When the etch step (*O)2SiF2 + ClF3(g) → (*O)SiF3 + *OClF2 (ClF3 breaking the Si-O back bond; once the site has reacted with 1 HF) on low-cristobalite SiO₂(101) surface with 4.9 F per 100 Å² (1.63 nm² cell) is calculated with rev-vdW-DF2//r2SCAN+rVV10 (remark: not checked against measurements), the adsorption energy before reaction (negative if bound) is -0.26 eV. We ran r2SCAN + T-matrix and Boltzmann transport on phosphorus substituting for oxygen in OZn (charge -1, no free-carrier scattering, 1e20 defects/cm³, averaged over directions) (remark: this method missed its lab check on dopants that give free carriers; the defect's scattering is probably a little low; the change in the bonds probably reaches beyond the atoms calculated) and found that its reduction of the lattice thermal conductivity at 300 K is 30 % and its added thermal resistivity at 300 K is 8.7 m K/kW. We ran r2SCAN+rVV10 on the etch step (*Si)GeF3 + F(g) → *Si• + GeF4(g) (F• breaking the last Ge-Si back bond, from the Ge side; once the site has reacted with 2 F2; Ge in place of the reacting Si atom) on (2×1) Si(100) with F on every dimer atom, one each (1.18 nm² cell) (remark: this method missed its lab check on barriers; no saddle was found; semilocal DFT tends to lower or remove radicals' barriers) and found that its activation barrier (from the start of the path) is 0.00 eV. When an In atom (neighbours O at 2.05, 2.11, 2.22, 2.25, 2.27 and 2.61 Å; nearest metal Zn at 3.04 Å; 2.66 Å from the defect) at interstitial H (charge +1; as a hydroxyl; nearest metals Ga at 2.4 Å, In at 2.5 Å, In at 2.7 Å, In at 2.9 Å and In at 3.0 Å) in InGaZnO₄ in the amorphous state is calculated with LAK ΔSCF on r2SCAN geometries (remark: not checked against measurements; a learned potential made the glass; without the cell's charged background, about 0.2 eV higher per unit of positive charge), the core-level In 3d binding-energy shift (relative to its element's mean in the defect-free film) is 0.28 eV.